When an In atom (neighbours O at 2.06, 2.07, 2.13, 2.16 and 2.24 Å; nearest metal Zn at 2.87 Å; 7.41 Å from the defect) at an O vacancy holding one H (charge 0; as H on metal; the missing O was bonded to 2 In and 2 Zn; nearest metals Zn at 1.7 Å, Zn at 1.7 Å, In at 2.7 Å, Ga at 3.0 Å and In at 3.2 Å) in InGaZnO<sub>4</sub> (amorphous, quench rate = 270 K/ps) is calculated with LAK on r2SCAN geometries (remark: not checked against measurements; a learned potential made the glass; the structure isn't a minimum in HSE06; it may ionize in a larger cell; the isotropic part lacks core polarization; this form is never the stable one in HSE06), the A<sub>iso</sub>(¹¹⁵In) is 95.0 MHz, the principal ¹¹⁵In hyperfine coupling constant of least magnitude is 91.0 MHz, the ¹¹⁵In hyperfine coupling tensor principal component (intermediate in magnitude) is 92.0 MHz and the principal value of A(¹¹⁵In) with the largest magnitude is 103 MHz.